Formula, Symmetry, Functional, Calculated separation of the self-trapped hole level from the CBM (any SOC correction included in the gap) [eV]
Cs2 F4 O3 W1, "Cc, #9", "derived from HSE06, and from the study of self-trapping (r²SCAN+rVV10, with the carrier's self-interaction removed), with any spin-orbit correction", 2.07
Mg4 N24 O1 P12 Zn4, "R3m, #160", "derived from HSE06, and from the study of self-trapping (r²SCAN+rVV10, with the carrier's self-interaction removed), with any spin-orbit correction", 1.56
Al1 Cl5 Cs2 Cu1 F1, "P-1, #2", "derived from HSE06, and from the study of self-trapping (r²SCAN, with the carrier's self-interaction removed), with any spin-orbit correction", 2.33
F12 H12 N3 Na1 Sn4, "P1, #1", "derived from HSE06, and from the study of self-trapping (r²SCAN+rVV10, with the carrier's self-interaction removed), with any spin-orbit correction", 1.69
Ga3 Ge3 H1 Li1 Na3 O13, "R3c, #161", "derived from HSE06, and from the study of self-trapping (r²SCAN, with the carrier's self-interaction removed), with any spin-orbit correction", 2.00
Cs2C2O4, Pbam, "derived from HSE06, and from the study of self-trapping (r²SCAN, with the carrier's self-interaction removed), with any spin-orbit correction", 1.73
Al2 Ba6 Ga10 O25, "C2, #5", "derived from HSE06, and from the study of self-trapping (r²SCAN, with the carrier's self-interaction removed), with any spin-orbit correction", 1.91
LiZn2GaO4, Pmn21, "derived from HSE06, and from the study of self-trapping (r²SCAN, with the carrier's self-interaction removed), with any spin-orbit correction", 2.89
F1 Na1 O3 Te1, "P2_1/c, #14", "derived from HSE06, and from the study of self-trapping (r²SCAN+rVV10, with the carrier's self-interaction removed), with any spin-orbit correction", 1.75
K2 O5 Ti2, "C2/m, #12", "derived from HSE06, and from the study of self-trapping (r²SCAN, with the carrier's self-interaction removed), with any spin-orbit correction", 3.22
RbNaIn2F6, Pc, "derived from HSE06, and from the study of self-trapping (r²SCAN+rVV10, with the carrier's self-interaction removed), with any spin-orbit correction", 1.37
K4 Na2 O6, "Pbca, #61", "derived from HSE06+D3, and from the study of self-trapping (r²SCAN, with the carrier's self-interaction removed), with any spin-orbit correction", 2.19